Simulation summary

With SOGGA, we obtain for rhombohedral Ag2 Au1 Bi1 Ca4 (R-3m) (remark: doubtful: the cell and its end members may not have kept one structure) a formation energy referenced to the R-3m phases of Ca4Ag3Bi and Ca4Au3Bi of -6.327 meV/atom.
Calculations on Ba_Rb in cubic H6 Pd1 Rb2 (Fm-3m) (1 of 8 replaced) with DSH (remark: doubtful) yield a total spin magnetic moment of the cell of 0.250 μ_B and a maximum local spin moment of 0.017 μ_B.
With HISS, we obtain for the (110) surface of AuAgIn (I4mm) (9.0 Å film) (remark: doubtful) a DOS within ~0.2 eV of E_F of 0.212 states/eV per atom.
With r2SCAN+D3(BJ)-ATM, we obtain for neutral V_Se (next to 1 As) in a sheet of As1 Se2 (30-atom simulation cell, Se-rich chemical potentials) (remark: doubtful: it includes the strain energy of another functional's geometry) a formation energy E_f of 0.9 eV.
With SevenNet-0 (machine-learned potential), we obtain for orthorhombic B4 Cd1 Mg1 (Pmmm) a formation energy referenced to the P6/mmm phases of MgB2 and CdB2 of -6.947 meV/atom.
Calculations on tetragonal Ga1 Ni2 V1 (100) (I4/mmm) (7.8 Å thick layer) with DFT-HSE06 (remark: doubtful: it includes the strain energy of another functional's geometry) yield a surface energy σ of 2.1 J m⁻².
Calculations on neutral V_Zn (site 1 of 2) in rhombohedral Cd1 Mg3 S6 Zn2 (R3m) (48-site supercell) with DFT-r2SCAN yield a total spin magnetic moment of the cell of 1.97 μ_B and a maximum local spin moment of 0.422 μ_B.
Calculations on a (10-10)-cut slab of Al1 Fe3 (~9 Å slab cut parallel to {10-10} of the hexagonal parent structure, with Ru occupying the outermost Fe sites) with DFT-HSE06 yield a theoretical energy gap of 0.0 eV.
With LDA (VWN), we obtain for Si substituting for Ga (next to 8 Ga and 4 Hf) in Mg2HfGa5 (C2/m) (1 in 20) (remark: doubtful) a DOS within ~0.4 eV of E_F of 0.379 states/eV per atom.
With DFT-HSE06, we obtain for the (100) surface of Mg3ZnAl (C2/m) (10.4 Å film) a vacuum work function of 3.4 eV.
Calculations on Mn_Ni (next to 3 Co, 2 Fe and 7 Ni) in monoclinic Co7 Fe1 Ni4 (Cm) (1 of 12 replaced) with DFT-r2SCAN yield a substitution energy of 0.0 eV.
Calculations on β-SrHN (010) (9.7 Å thick layer) with HSEsol yield a theoretical energy gap of 1.9 eV.